Calculated properties

CaZnSi [P63/mmc, hexagonal] by r2SCAN meta-GGA → mean interband ε″ (800–2500 nm) 11
LaNb2N3 [Immm, orthorhombic] by r2SCAN meta-GGA → compression modulus 228 GPa
SrPt2InSn [P21/m, monoclinic] by r2SCAN meta-GGA → ε″ (interband, 3 eV) 6.7, ε″ (interband, 5 eV) 5.8
NaTlCrO4 [P21/m, monoclinic] by r²SCAN + spin-orbit coupling → valence-band spin splitting 0.00 meV, valence-band spin-splitting coefficient α 0.00 eV Å, spin-orbit-induced spin splitting in the conduction band 0.00 meV, conduction-band spin-splitting constant α 0.00 eV Å
ZrNbNiP [P21/m, monoclinic] by r2SCAN meta-GGA → compression modulus 191 GPa
Y3MgN [Cmmm, orthorhombic] by r2SCAN meta-GGA → modulus of rigidity (G) 46.0 GPa, elastic modulus (E) 113 GPa, Poisson's ratio 0.23, theoretical density 4.31 g/cm^3, bulk modulus B 68.4 GPa, universal anisotropy index A^U 0.55
Li4CrVTe2O12 [P1, triclinic] by r2SCAN meta-GGA → electron effective mass at 20° from [1−10] 1.8 m₀, electron effective mass at 17° from [110] 2.4 m₀, me* at 5° from the ab-plane normal 9.2 m₀
Hf5Ru4Cu [P4/mmm, tetragonal] by r2SCAN meta-GGA → Bader volume averaged over Hf sites 13.3 Å^3, Bader volume averaged over Ru sites 21.1 Å^3, Bader volume averaged over Cu sites 17.9 Å^3